Computed values

crystal & system & functional & result \\
\hline
[Ru(NH3)(H2O)5]⁴⁺(aq) & octahedral, triplet & B3LYP-D4/C-PCM with no outer waters & Ru–N(NH3) distance 2.045 Å; distance from Ru to the nearest coordinated water oxygen 1.969 Å; length of the longest ruthenium–water bond 2.050 Å \\
aqueous [Ru(NH3)6]³⁺ & octahedral, doublet & B3LYP-D4/C-PCM with no outer waters & Ru–N(NH3) distance 2.118 Å \\
aqueous [Ru(NH3)(H2O)5]³⁺ & octahedral, doublet & B3LYP-D4/C-PCM with no outer waters & Ru–N(NH3) distance 2.078 Å; distance from Ru to the nearest coordinated water oxygen 2.031 Å; length of the longest ruthenium–water bond 2.131 Å \\